{"formula": "hexagonal BaZnPb", "sg": "P63/mmc", "case": "p-type conduction", "xc": "r²SCAN + spin-orbit coupling", "remark": "The undoped crystal's own electrons and holes change the coefficient by 10 μV/K or more up to 10²⁰ per cm³ at 300 K, up to 10²⁰ at 600 K and up to 10²¹ at 900 K, and the second set's often at heavier doping and lower temperature too. Those values, of which some even have their sign reversed, hang on the overlap, and on giving electrons and holes the same relaxation time. r2SCAN can close a real gap. HSE06 gives these bands no gap", "thermoelectric power at 900 K and a carrier density of 1e+18 cm⁻³ [μV K⁻¹]": -53, "thermoelectric power at 900 K and a carrier density of 1e+19 cm⁻³ [μV K⁻¹]": -52, "thermoelectric power at 900 K and a carrier density of 1e+20 cm⁻³ [μV K⁻¹]": -43, "thermoelectric power at 900 K and a carrier density of 1e+21 cm⁻³ [μV K⁻¹]": 46}
{"formula": "monoclinic Ca2Bi2O2S3", "sg": "C2/m", "case": "electrons as charge carriers", "xc": "HSE06 + spin-orbit coupling", "thermoelectric power at 900 K and a carrier density of 1e+18 cm⁻³ [μV K⁻¹]": -695, "thermoelectric power at 900 K and a carrier density of 1e+19 cm⁻³ [μV K⁻¹]": -497, "thermoelectric power at 900 K and a carrier density of 1e+20 cm⁻³ [μV K⁻¹]": -298, "thermoelectric power at 900 K and a carrier density of 1e+21 cm⁻³ [μV K⁻¹]": -100}
{"formula": "hexagonal YInO3", "sg": "P63cm", "case": "p-type conduction", "xc": "r²SCAN + spin-orbit coupling", "thermoelectric power at 900 K and a carrier density of 1e+18 cm⁻³ [μV K⁻¹]": 838, "thermoelectric power at 900 K and a carrier density of 1e+19 cm⁻³ [μV K⁻¹]": 640, "thermoelectric power at 900 K and a carrier density of 1e+20 cm⁻³ [μV K⁻¹]": 441, "thermoelectric power at 900 K and a carrier density of 1e+21 cm⁻³ [μV K⁻¹]": 243}
{"formula": "rhombohedral KBe2(BO3)F2", "sg": "R-3c", "case": "electrons as charge carriers", "xc": "r²SCAN + spin-orbit coupling", "thermoelectric power at 900 K and a carrier density of 1e+18 cm⁻³ [μV K⁻¹]": -571, "thermoelectric power at 900 K and a carrier density of 1e+19 cm⁻³ [μV K⁻¹]": -374, "thermoelectric power at 900 K and a carrier density of 1e+20 cm⁻³ [μV K⁻¹]": -187}
{"formula": "BeSiAsP", "sg": "Cc", "case": "holes", "xc": "r²SCAN + spin-orbit coupling", "thermoelectric power at 900 K and a carrier density of 1e+18 cm⁻³ [μV K⁻¹]": 669, "thermoelectric power at 900 K and a carrier density of 1e+19 cm⁻³ [μV K⁻¹]": 474, "thermoelectric power at 900 K and a carrier density of 1e+20 cm⁻³ [μV K⁻¹]": 282, "thermoelectric power at 900 K and a carrier density of 1e+21 cm⁻³ [μV K⁻¹]": 119}
{"formula": "monoclinic Zn2P2S6", "sg": "C2/m", "case": "p-type conduction", "xc": "r²SCAN + spin-orbit coupling", "thermoelectric power at 900 K and a carrier density of 1e+18 cm⁻³ [μV K⁻¹]": 710, "thermoelectric power at 900 K and a carrier density of 1e+19 cm⁻³ [μV K⁻¹]": 512, "thermoelectric power at 900 K and a carrier density of 1e+20 cm⁻³ [μV K⁻¹]": 316, "thermoelectric power at 900 K and a carrier density of 1e+21 cm⁻³ [μV K⁻¹]": 132}
{"formula": "wurtzite MgSe", "case": "electrons as charge carriers", "xc": "HSE06 + spin-orbit coupling", "thermoelectric power at 900 K and a carrier density of 1e+18 cm⁻³ [μV K⁻¹]": -437, "thermoelectric power at 900 K and a carrier density of 1e+19 cm⁻³ [μV K⁻¹]": -244, "thermoelectric power at 900 K and a carrier density of 1e+20 cm⁻³ [μV K⁻¹]": -89}
{"formula": "cubic PbPo", "sg": "Fm-3m", "case": "electrons as charge carriers", "xc": "HSE06 + spin-orbit coupling", "thermoelectric power at 900 K and a carrier density of 1e+18 cm⁻³ [μV K⁻¹]": 40, "thermoelectric power at 900 K and a carrier density of 1e+19 cm⁻³ [μV K⁻¹]": 34, "thermoelectric power at 900 K and a carrier density of 1e+20 cm⁻³ [μV K⁻¹]": -28, "thermoelectric power at 900 K and a carrier density of 1e+21 cm⁻³ [μV K⁻¹]": -74}
{"formula": "AuAsTe", "sg": "Pca21", "case": "electrons", "xc": "r²SCAN + spin-orbit coupling", "remark": "The undoped crystal's own electrons and holes change the coefficient by 10 μV/K or more up to 10¹⁸ per cm³ at 600 K and up to 10¹⁹ at 900 K, and the second set's often at heavier doping and lower temperature too. Those values hang on the gap, and on giving electrons and holes the same relaxation time. r2SCAN usually makes a gap too narrow. HSE06 gives these bands a gap of 0.72 eV", "thermoelectric power at 900 K and a carrier density of 1e+18 cm⁻³ [μV K⁻¹]": -91, "thermoelectric power at 900 K and a carrier density of 1e+19 cm⁻³ [μV K⁻¹]": -274, "thermoelectric power at 900 K and a carrier density of 1e+20 cm⁻³ [μV K⁻¹]": -243, "thermoelectric power at 900 K and a carrier density of 1e+21 cm⁻³ [μV K⁻¹]": -121}
{"formula": "trigonal Ca2Ga2Se2S3", "sg": "P-3m1", "case": "p-type conduction", "xc": "HSE06 + spin-orbit coupling", "thermoelectric power at 900 K and a carrier density of 1e+18 cm⁻³ [μV K⁻¹]": 674, "thermoelectric power at 900 K and a carrier density of 1e+19 cm⁻³ [μV K⁻¹]": 476, "thermoelectric power at 900 K and a carrier density of 1e+20 cm⁻³ [μV K⁻¹]": 280, "thermoelectric power at 900 K and a carrier density of 1e+21 cm⁻³ [μV K⁻¹]": 101}
{"formula": "tetragonal PrSF", "sg": "P4/nmm", "case": "electrons as charge carriers", "xc": "DFT-HSE06", "thermoelectric power at 900 K and a carrier density of 1e+18 cm⁻³ [μV K⁻¹]": -526, "thermoelectric power at 900 K and a carrier density of 1e+19 cm⁻³ [μV K⁻¹]": -329, "thermoelectric power at 900 K and a carrier density of 1e+20 cm⁻³ [μV K⁻¹]": -148}
{"formula": "KPd2O3", "sg": "R-3m", "case": "holes", "xc": "r²SCAN + spin-orbit coupling", "remark": "The undoped crystal's own electrons and holes change the coefficient by 10 μV/K or more up to 10¹⁹ per cm³ at 600 K and up to 10²⁰ at 900 K, and the second set's often at heavier doping and lower temperature too. Those values hang on the gap, and on giving electrons and holes the same relaxation time. r2SCAN usually makes a gap too narrow. HSE06 gives these bands a gap of 1.71 eV", "thermoelectric power at 900 K and a carrier density of 1e+18 cm⁻³ [μV K⁻¹]": 136, "thermoelectric power at 900 K and a carrier density of 1e+19 cm⁻³ [μV K⁻¹]": 160, "thermoelectric power at 900 K and a carrier density of 1e+20 cm⁻³ [μV K⁻¹]": 269, "thermoelectric power at 900 K and a carrier density of 1e+21 cm⁻³ [μV K⁻¹]": 173}
{"formula": "tetragonal Cu4TiS4", "sg": "I-42m", "case": "p-type conduction", "xc": "r²SCAN + spin-orbit coupling", "thermoelectric power at 900 K and a carrier density of 1e+18 cm⁻³ [μV K⁻¹]": 833, "thermoelectric power at 900 K and a carrier density of 1e+19 cm⁻³ [μV K⁻¹]": 643, "thermoelectric power at 900 K and a carrier density of 1e+20 cm⁻³ [μV K⁻¹]": 445, "thermoelectric power at 900 K and a carrier density of 1e+21 cm⁻³ [μV K⁻¹]": 251}
{"formula": "triclinic PdSb2F12", "sg": "P-1", "case": "p-type conduction", "xc": "r²SCAN + spin-orbit coupling", "remark": "The undoped crystal's own electrons and holes change the coefficient by 10 μV/K or more up to 10¹⁹ per cm³ at 600 K and up to 10²⁰ at 900 K, and the second set's often at heavier doping and lower temperature too. Those values, of which some even have their sign reversed, hang on the gap, and on giving electrons and holes the same relaxation time. r2SCAN usually makes a gap too narrow. HSE06 gives these bands a gap of 2.87 eV; The holes are so heavy that they may hop rather than move in bands, which the calculation assumes", "thermoelectric power at 900 K and a carrier density of 1e+18 cm⁻³ [μV K⁻¹]": -384, "thermoelectric power at 900 K and a carrier density of 1e+19 cm⁻³ [μV K⁻¹]": -298, "thermoelectric power at 900 K and a carrier density of 1e+20 cm⁻³ [μV K⁻¹]": 282, "thermoelectric power at 900 K and a carrier density of 1e+21 cm⁻³ [μV K⁻¹]": 190}
{"formula": "beta-Li2SO4", "sg": "P21/c", "case": "p-type conduction", "xc": "r²SCAN + spin-orbit coupling", "remark": "The holes are so heavy that they may hop rather than move in bands, which the calculation assumes", "thermoelectric power at 900 K and a carrier density of 1e+18 cm⁻³ [μV K⁻¹]": 911, "thermoelectric power at 900 K and a carrier density of 1e+19 cm⁻³ [μV K⁻¹]": 712, "thermoelectric power at 900 K and a carrier density of 1e+20 cm⁻³ [μV K⁻¹]": 514, "thermoelectric power at 900 K and a carrier density of 1e+21 cm⁻³ [μV K⁻¹]": 315}
{"formula": "orthorhombic KPO2F2", "sg": "Pnma", "case": "electrons as charge carriers", "xc": "r²SCAN + spin-orbit coupling", "thermoelectric power at 900 K and a carrier density of 1e+18 cm⁻³ [μV K⁻¹]": -564, "thermoelectric power at 900 K and a carrier density of 1e+19 cm⁻³ [μV K⁻¹]": -367, "thermoelectric power at 900 K and a carrier density of 1e+20 cm⁻³ [μV K⁻¹]": -180}
{"formula": "tetragonal CuGa3As2Te2", "sg": "P-4m2", "case": "electrons as charge carriers", "xc": "HSE06 + spin-orbit coupling", "thermoelectric power at 900 K and a carrier density of 1e+18 cm⁻³ [μV K⁻¹]": -491, "thermoelectric power at 900 K and a carrier density of 1e+19 cm⁻³ [μV K⁻¹]": -316, "thermoelectric power at 900 K and a carrier density of 1e+20 cm⁻³ [μV K⁻¹]": -157}
{"formula": "monoclinic La3AuO6", "sg": "P2/m", "case": "p-type conduction", "xc": "HSE06 + spin-orbit coupling", "thermoelectric power at 900 K and a carrier density of 1e+18 cm⁻³ [μV K⁻¹]": 781, "thermoelectric power at 900 K and a carrier density of 1e+19 cm⁻³ [μV K⁻¹]": 583, "thermoelectric power at 900 K and a carrier density of 1e+20 cm⁻³ [μV K⁻¹]": 384, "thermoelectric power at 900 K and a carrier density of 1e+21 cm⁻³ [μV K⁻¹]": 188}
{"formula": "HfNb(PO4)3", "sg": "R3c", "case": "holes", "xc": "HSE06 + spin-orbit coupling", "remark": "The holes are so heavy that they may hop rather than move in bands, which the calculation assumes", "thermoelectric power at 900 K and a carrier density of 1e+18 cm⁻³ [μV K⁻¹]": 833, "thermoelectric power at 900 K and a carrier density of 1e+19 cm⁻³ [μV K⁻¹]": 634, "thermoelectric power at 900 K and a carrier density of 1e+20 cm⁻³ [μV K⁻¹]": 436, "thermoelectric power at 900 K and a carrier density of 1e+21 cm⁻³ [μV K⁻¹]": 237}
{"formula": "monoclinic CdAl4O7", "sg": "C2/c", "case": "electrons as charge carriers", "xc": "HSE06 + spin-orbit coupling", "thermoelectric power at 900 K and a carrier density of 1e+18 cm⁻³ [μV K⁻¹]": -525, "thermoelectric power at 900 K and a carrier density of 1e+19 cm⁻³ [μV K⁻¹]": -329, "thermoelectric power at 900 K and a carrier density of 1e+20 cm⁻³ [μV K⁻¹]": -148}
{"formula": "orthorhombic In4SeS3", "sg": "Pmn21", "case": "p-type conduction", "xc": "r²SCAN + spin-orbit coupling", "remark": "The undoped crystal's own electrons and holes change the coefficient by 10 μV/K or more up to 10¹⁸ per cm³ at 900 K, and the second set's often at heavier doping and lower temperature too. Those values hang on the gap, and on giving electrons and holes the same relaxation time. r2SCAN usually makes a gap too narrow. HSE06 gives these bands a gap of 1.48 eV", "thermoelectric power at 900 K and a carrier density of 1e+18 cm⁻³ [μV K⁻¹]": 573, "thermoelectric power at 900 K and a carrier density of 1e+19 cm⁻³ [μV K⁻¹]": 543, "thermoelectric power at 900 K and a carrier density of 1e+20 cm⁻³ [μV K⁻¹]": 347, "thermoelectric power at 900 K and a carrier density of 1e+21 cm⁻³ [μV K⁻¹]": 151}
{"formula": "orthorhombic In2TiO5", "sg": "Cmcm", "case": "electrons as charge carriers", "xc": "r²SCAN + spin-orbit coupling", "thermoelectric power at 900 K and a carrier density of 1e+18 cm⁻³ [μV K⁻¹]": -703, "thermoelectric power at 900 K and a carrier density of 1e+19 cm⁻³ [μV K⁻¹]": -505, "thermoelectric power at 900 K and a carrier density of 1e+20 cm⁻³ [μV K⁻¹]": -310, "thermoelectric power at 900 K and a carrier density of 1e+21 cm⁻³ [μV K⁻¹]": -138}
{"formula": "chalcopyrite AgGaS2", "sg": "I-42d", "case": "electrons", "xc": "r²SCAN + spin-orbit coupling", "thermoelectric power at 900 K and a carrier density of 1e+18 cm⁻³ [μV K⁻¹]": -425, "thermoelectric power at 900 K and a carrier density of 1e+19 cm⁻³ [μV K⁻¹]": -234, "thermoelectric power at 900 K and a carrier density of 1e+20 cm⁻³ [μV K⁻¹]": -87}
{"formula": "tetragonal La3Ga4Cl", "sg": "I4/mcm", "case": "p-type conduction", "xc": "HSE06 + spin-orbit coupling", "thermoelectric power at 900 K and a carrier density of 1e+18 cm⁻³ [μV K⁻¹]": 1, "thermoelectric power at 900 K and a carrier density of 1e+19 cm⁻³ [μV K⁻¹]": 1, "thermoelectric power at 900 K and a carrier density of 1e+20 cm⁻³ [μV K⁻¹]": 0, "thermoelectric power at 900 K and a carrier density of 1e+21 cm⁻³ [μV K⁻¹]": -1}